Calculated properties

Q: What does r²SCAN+rVV10 give for cadmium on the gallium site in ordered Ga0.5Al0.5Sb (P-4m2, tetragonal) (an ordered alloy)?
A: The net atomic charge of Cd from Bader analysis, defect charge state -1 is 0.29 e.